Crystal, System, Theory, sum of Cr atomic spin populations [electrons], sum of Ga atomic spin populations [electrons], sum of P atomic spin populations [electrons]
cubic GaP, "Cr substitutional on Ga, charge state -2, total spin 5/2, approximate point group Td (-43m)", HSE, 4.26, 0.38, 0.36